{"compound": "Mg2CdZnO4", "space_group": "I-42m", "method": "DFT-r2SCAN", "mean electron effective mass [m_e]": 0.29}
{"compound": "BaMgO2", "space_group": "P3121", "method": "DFT-r2SCAN", "gap slope with pressure [meV/GPa]": 45.1, "calculated gap slope with log volume [eV]": -3.90, "calculated least direct gap slope with log volume [eV]": -4.40, "hydrostatic bulk modulus [GPa]": 86.4}
{"compound": "Tl3OsF8", "space_group": "P63mc", "method": "DFT-r2SCAN", "mean electron effective mass [m_e]": 13.00}
{"compound": "Ba2Bi4Mg2Sc", "space_group": "C2/m, #12", "method": "r2SCAN+rVV10", "nearest neighbours (Mg–Bi) [Å]": 2.85, "nearest neighbours (Sc–Bi) [Å]": 3.10, "nearest neighbours (Ba–Bi) [Å]": 3.48}
{"compound": "AsAuHgPd4", "space_group": "P4/mmm, #123", "method": "DFT-r2SCAN", "states at the Fermi level [per eV per atom]": 0.20}
{"compound": "Ba2In3Mg6", "space_group": "P-62m, #189", "method": "DFT-r2SCAN", "interband ε2 (3 eV)": 9.9, "interband ε2 (5 eV)": 2.5}
{"compound": "CuSn4Ti", "space_group": "P4/mcc, #124", "method": "DFT-r2SCAN", "sizes of spin moments (with spin-orbit coupling, Ti) [μB]": 0.84, "net spin moment (with spin-orbit coupling) [μB per formula unit]": 1.16}
{"compound": "AlMn3O8Rb", "space_group": "Cm, #8", "method": "r2SCAN+U", "mean electron effective mass [m_e]": 12.00}